Simulation summary

Formula; Space group; Method; Remark; Enthalpy of mixing ΔH_mix from the Fm-3m end members CaTe and MgTe [meV per atom]
CaMgTe2; P4/mmm, tetragonal; LDA; doubtful: it includes the strain energy of another functional's geometry; 44.29